Simulation summary

CaInAlS4 (space group Cmcm)
functional: r²SCAN+rVV10
remark: doubtful
directional harmonic mean hole mass ⟨1/m_h*⟩⁻¹: 1.359 m_0

Zn2LaSi2 (space group P4/mmm), on the lattice of Mg2LaSi2
functional: DFT (PBEsol)
remark: doubtful
ρλ figure of merit for c-axis transport: 18.43 10⁻¹⁶ Ω m²

InGa₂P₃ (space group Cmc2₁, no. 36), -1.2% (100) biaxial strain
functional: DFT (r2SCAN)
mean atomic volume: 21.6 Å^3/atom

Cd₂Fe₃Si (space group R3̄m, no. 166)
functional: PBEsol+DMFT
largest local d moment surviving at long times in the paramagnet: 1.884 μ_B
highest instantaneous on-site magnetic moment of the d electrons: 2.330 μ_B
effective mass enhancement: 5.099

MgHgS₂ (space group P3m1, no. 156)
functional: DFT-LDA
formation energy: -0.89 eV atom⁻¹

SnGe₄SSe₄ (space group R3m, no. 160), uniaxial [0001] strain of -3%
functional: hybrid DFT (HSE06)
calculated minimum direct energy gap: 0.578 eV
strain energy E_s: 1.673 meV atom⁻¹
σ (uniaxial, tension positive): -0.791 GPa

CuTa₂Sb₃ (space group P4̄m2, no. 115)
functional: DFT (r2SCAN)
calculated density: 11.12 g/cm3
mean nearest-neighbour distance: 2.791 Å
unit cell dimension a: 3.758 Å
lattice parameter c: 8.361 Å
avg. NN distance at the Ta site (9 neighbors): 2.875 Å

CdHg₂ZnS₄ (space group Cm, no. 8), uniaxial [100] strain of -0.5%
functional: DFT-LDA
mean atomic volume: 23.2 Å^3/atom

CdSnSeTe (space group R3m, no. 160), constrained to the CdZnSeTe lattice
functional: DFT (PBEsol)
remark: doubtful: a control may not isolate what it is meant to, or may not be quite as described
average DOS within approximately ±0.2 eV of the Fermi level: 0.564 states/eV per atom
average band velocity magnitude at E_F: 5.083 10⁵ m/s

ScPd2In2 (space group P-3m1)
functional: revTPSS
average DOS within approximately ±0.2 eV of the Fermi level: 0.363 states/eV per atom

BeHg₂Zn₂Se₅ (space group I4̄m2, no. 119), uniaxial [100] strain of -2.4%
functional: DFT (PBEsol)
lowest q = 0 optical phonon frequency ν_opt (minus sign if imaginary): 23.00 cm-1

MgZnTe₂ (space group P3m1, no. 156)
functional: GLLB-SC
calculated minimum direct energy gap: 2.168 eV